DFT results

r2SCAN with HSE06 band edges gives substitutional potassium on the carbon site (KC) in zinc-blende SiC (optimal growth conditions for doping, K at -0.28 eV and C at -0.59 eV on a chemical-potential scale where the pure elements are 0) (remark: not converged with the cell's size; an unsure finite-size correction; not checked against measurements) a ΔE_f(q = +4) with the Fermi energy at the VBM of 5.59 eV, a ΔE_f(q = +3) with the Fermi energy at the VBM of 6.18 eV and a defect formation enthalpy with the Fermi energy at midgap of 9.52 eV.

r2SCAN with HSE06 band edges predicts that Ta on Ge's site in alpha-quartz GeO2 (P3121) (in the growth that favours it most, with chemical potentials relative to the elements of -4.21 eV for Ta and 0 eV for Ge) (remark: not checked against measurements) has a ΔE_f(q = +1) with the Fermi energy at the VBM of -2.92 eV, a ΔE_f(q = -1) with the Fermi energy at the VBM of 6.57 eV and a defect formation enthalpy with the Fermi energy at midgap of -0.18 eV.

r2SCAN with HSE06 band edges gives W on Ga's site in wurtzite GaN (P63mc) (in the growth that favours it most, with chemical potentials relative to the elements of 0 eV for W and -0.27 eV for Ga) (remark: not checked against measurements) a ΔE_f(q = +2) with the Fermi energy at the VBM of -1.34 eV, a ΔE_f(q = +1) with the Fermi energy at the VBM of 0.59 eV and a defect formation enthalpy with the Fermi energy at midgap of 1.87 eV.

r2SCAN with HSE06 band edges predicts that Cr on Si's site in zinc-blende GeSi (F-43m) (in the growth that favours it most, with chemical potentials relative to the elements of -0.79 eV for Cr and 0 eV for Si) (remark: not checked against measurements) has a ΔE_f(q = 0) with the Fermi energy at the VBM of 2.74 eV, a ΔE_f(q = -1) with the Fermi energy at the VBM of 3.50 eV, a ΔE_f(q = -2) with the Fermi energy at the VBM of 4.79 eV and a defect formation enthalpy with the Fermi energy at midgap of 2.74 eV.